First-principles data

With DFT-r2SCAN, we obtain for Ag5In (space group P-62m, #189) a density of states within about 0.2 eV of the Fermi level of 0.259 states/eV per atom, a shear modulus (Hill average) of 25.76 GPa, a Young's modulus (Hill average) of 71.01 GPa, an elastic constant C11 of 136.6 GPa, an elastic constant C12 of 89.42 GPa and an elastic constant C13 of 66.44 GPa.
Calculations on TiNbAl4 (space group Amm2, #38) with DFT-PBEsol yield a density of states within about 0.2 eV of the Fermi level of 0.424 states/eV per atom, a shear modulus (Hill average) of 87.02 GPa, a Young's modulus (Hill average) of 212.2 GPa, a Drude plasma energy (mean over directions) of 4.089 eV, a resistivity times mean free path, ρλ (mean over directions) of 15.51 10⁻¹⁶ Ω m² and a Poisson's ratio (Hill average) of 0.220.
Calculations on CdScS2 (space group R-3m) (on the lattice of MgScS2) with DFT (LDA) yield a density of states within about 0.2 eV of the Fermi level of 0.581 states/eV per atom and a mean Fermi velocity of 3.053 10⁵ m/s.
Calculations on Sc4As3Se (space group Pm-3m, #221) with DFT-r2SCAN yield a density of states within about 0.2 eV of the Fermi level of 0.221 states/eV per atom, a shear modulus (Hill average) of 62.57 GPa, a Young's modulus (Hill average) of 153.2 GPa, an elastic constant C11 of 207.6 GPa, an elastic constant C12 of 35.37 GPa and an elastic constant C44 of 50.41 GPa.
Calculations on SrAgO2 (space group P4/mmm) with OFR2 yield a density of states within about 0.2 eV of the Fermi level of 0.152 states/eV per atom and a mean Fermi velocity of 8.440 10⁵ m/s.
With DFT-HSE06, we obtain for YAuAgAl (space group F-43m) (on the lattice of YAuAgIn) a density of states within about 0.2 eV of the Fermi level of 0.338 states/eV per atom and a mean Fermi velocity of 8.017 10⁵ m/s.
With MS1, we obtain for AlB3P2Sb2 (space group Cmm2, #35) (at a pressure of 6 GPa) a density of states within about 0.2 eV of the Fermi level of 0.019 states/eV per atom.
With DFT-PBEsol, we obtain for CdSnSe2 (space group P4/mmm, #123) (keeping the CdPbSe2 lattice) a density of states within about 0.2 eV of the Fermi level of 0.195 states/eV per atom and a mean Fermi velocity of 7.210 10⁵ m/s.
With DFT-r2SCAN, we obtain for CaAu2Ge2 (space group I4/mmm, #139) a density of states within about 0.2 eV of the Fermi level of 0.284 states/eV per atom, a Drude plasma energy (mean over directions) of 5.830 eV, a Drude plasma energy (in the basal plane) of 5.208 eV, a Drude plasma energy (along c) of 6.909 eV, a resistivity times mean free path, ρλ (mean over directions) of 14.45 10⁻¹⁶ Ω m² and a resistivity times mean free path, ρλ (in the basal plane) of 17.53 10⁻¹⁶ Ω m².
Calculations on Mo2CuRh (space group Pmm2, #25) with vdW-DF2 yield a density of states within about 0.2 eV of the Fermi level of 0.733 states/eV per atom and a mean Fermi velocity of 3.996 10⁵ m/s.
With AM05, we obtain for CuRh2Pt (space group I4/mmm) (remark: doubtful: the average over energy may be far from the value at the Fermi level itself, and can even change the other way) a density of states within about 0.2 eV of the Fermi level of 1.009 states/eV per atom.
With MS1, we obtain for SrPt3Ga2 (space group P6/mmm, #191) a density of states within about 0.2 eV of the Fermi level of 0.258 states/eV per atom.